Simulation summary

According to DFT (r2SCAN), Mg3Hf2ZrN6 (space group C2/m, monoclinic) has an average distance from Hf to its 6 nearest neighbors of 2.197 angstrom and an average distance from Zr to its 6 nearest neighbors of 2.217 angstrom.
At the r2SCAN+D3(BJ) level, HfZrH4S4 (space group C2/m, monoclinic) shows an average distance from Hf to its 6 nearest neighbors of 2.538 angstrom and an average distance from Zr to its 6 nearest neighbors of 2.561 angstrom.
According to r2SCAN+rVV10, Hf3Ti2S5Se5 (space group Cm, monoclinic) has an average distance from Hf to its 6 nearest neighbors of 2.607 angstrom.
According to HSE06+D3, Hf2TiS4Se2 (space group Cm, monoclinic) has an average distance from Hf to its 6 nearest neighbors of 2.573 angstrom.
According to HSE06+D3, HfSn2S5Se (space group Cm, monoclinic) has an average distance from Hf to its 6 nearest neighbors of 2.551 angstrom and an average distance from Sn to its 6 nearest neighbors of 2.591 angstrom.
According to DFT (r2SCAN), Hf5ZrSe8 (space group P1) has an average distance from Hf to its 6 nearest neighbors of 2.721 angstrom.
According to DFT (r2SCAN), Hf5TiMo2C4N4 (space group C2, monoclinic) has an average distance from Hf to its 6 nearest neighbors of 2.247 angstrom.
At the hybrid DFT (HSE06) level, Ba4HfZrO8 (space group Cmmm, orthorhombic) shows an average distance from Hf to its 6 nearest neighbors of 2.080 angstrom.
According to DFT (r2SCAN), Sn2HfZrS6 (space group Pmc2_1, orthorhombic) has an average distance from Hf to its 6 nearest neighbors of 2.549 angstrom.
According to r2SCAN+D3(BJ), Hf3TiS2Se4Te2 (space group Cm, monoclinic) has an average distance from Hf to its 6 nearest neighbors of 2.683 angstrom and an average distance from Ti to its 6 nearest neighbors of 2.584 angstrom.
At the r2SCAN+D3(BJ) level, HfZrTi2S4Se4 (space group C2/m, monoclinic) shows an average distance from Hf to its 6 nearest neighbors of 2.631 angstrom and an average distance from Zr to its 6 nearest neighbors of 2.652 angstrom.
At the DFT (r2SCAN) level, Hf2TaCo4Ge2Si2 (space group Imm2) shows an average distance from Hf to its 6 nearest neighbors of 2.714 angstrom.
According to r2SCAN+rVV10, Hf2MoTi2S5Se5 (space group Cm, monoclinic) has an average distance from Hf to its 6 nearest neighbors of 2.581 angstrom and an average distance from Mo to its 6 nearest neighbors of 2.573 angstrom.
According to hybrid DFT (HSE06), Hf11TiN16 (space group Pm, monoclinic) has an average distance from Hf to its 6 nearest neighbors of 2.218 angstrom and an average distance from Ti to its 6 nearest neighbors of 2.154 angstrom.
According to r2SCAN+rVV10, HfMo2Ti2S5Se5 (space group Cm) has an average distance from Hf to its 6 nearest neighbors of 2.611 angstrom and an average distance from Mo to its 6 nearest neighbors of 2.517 angstrom.
At the DFT (r2SCAN) level, Hf2TiMoC2N2 (space group C2, monoclinic) shows an average distance from Hf to its 6 nearest neighbors of 2.227 angstrom.